Computed values

With DFT (PBEsol), we obtain for polar orthorhombic (Pca21) HfO2 with Y on 6.25% of the cation sites and compensating vacancies on 1.56% of the O sites ((111) film at 0% biaxial strain, one quasi-random Hf30Y2O63 cell) (remark: not checked against measurements) a mean static permittivity (at fixed strain) of 22.4, a static permittivity normal to the film (at fixed strain) of 22.1, a mean optical permittivity of 5.06, a static permittivity along the long axis a (at fixed strain) of 19.8, a static permittivity along b (at fixed strain) of 24.2 and a static permittivity along the polar axis c (at fixed strain) of 23.1. With transition-state theory on optB88-vdW//r2SCAN+rVV10, we obtain for tricarbonyl(trimethylenemethane)ruthenium adsorbed on a full inhibitor layer of trimethoxy(propyl)silane (bound by Si(nPr)(OMe)3 + H* → SiC5H13O2* + CH4O; 2.3 per nm²) on monoclinic ZrO2(-111), hydroxylated (4.5 bridging OH per nm²) (1.33 nm² cell, gas at 10 Pa) (remark: not checked against measurements; with estimated vibrations) a log10 of the equilibrium fractional coverage by the intact molecule, ignoring reactions (250 °C) of -8.9. With HSE06-D3(BJ)//r2SCAN+rVV10, we obtain for the reaction Sc(OCH3)* + 2 F* → Sc vacancy + ScF2(OCH3)(g) at a top Sc atom (originally bonded to 5 F) on ScF3(100) at its fivefold site (1.62 nm² cell) (remark: not checked against measurements; the vacancy's form may be peculiar to r2SCAN+rVV10) a desorption energy of the etch product of 5.88 eV. Calculations on gaseous TiO(OH)2 (name: dihydroxooxotitanium) with ωB97X-D3(BJ) yield a zero-point energy of 0.805 eV, a lowest harmonic wavenumber of 57 cm-1 and a highest harmonic wavenumber of 3940 cm-1. With B2GP-PLYP-D3(BJ)//ωB97X-D3(BJ), we obtain for the O⁻ + S channel in DEA to gaseous SO (remark: not checked against measurements) a thermochemical threshold energy at 0 K of 3.91 eV. Calculations on an H atom (neighbours In at 1.83 Å (which has 5 O), In at 2.18 Å (5 O), In at 2.44 Å (5 O); nearest O at 2.65 and 2.69 Å) at an O vacancy holding one H (charge +1; as H on metal; the missing O was bonded to 3 In and 1 Zn; nearest metals In at 1.9 Å, In at 2.2 Å, In at 2.3 Å, Ga at 3.5 Å and Zn at 3.5 Å) in amorphous InGaZnO_x (In/Ga/Zn molar ratio 2/1/1) with DFT (r2SCAN) (remark: such values missed their lab check, which had only other elements; a learned potential made the glass; includes a lasting rearrangement of the glass) yield a quadrupole coupling C_Q of ²H of 0.034 MHz and a field-gradient asymmetry η of 0.56. Calculations on an isolated pair of neutral Be and Ir atoms (lowest electronic state found, head-on collision, by centre-of-mass energy) with scalar-relativistic MP2 (remark: not checked against measurements; lacks spin-orbit coupling, which matters here) yield a distance of closest approach (at 1 eV) of 1.430 Å, a distance of closest approach (at 3 eV) of 1.365 Å, a distance of closest approach (at 10 eV) of 1.226 Å, a distance of closest approach (at 30 eV) of 1.020 Å and a distance of closest approach (at 100 eV) of 0.788 Å. With vdW-DF2, we obtain for HfCp(NMe2)3 adsorbed on bare RuO2(110) (coverage 0.85 per nm², reacted: its Hf on 3 O and 1 Ru, 2 of its N on 1 Ru, rearranged, and in the adsorbate 5 Hf-C bonds opened and 1 C-N bond formed) (remark: the same calculation in r2SCAN+rVV10 missed its lab check; other products may be lower) a reactive adsorption energy from the gas (negative if exothermic) of -3.91 eV.